tetragonal BaRuC in P42/mmc, No. 131; r2SCAN+rVV10; heat of formation 0.48 eV/atom
C54 TiSi2; PBEsol; heat of formation -0.67 eV/atom [experimental value: formation enthalpy = -42.9 kcal/mol (298 K)]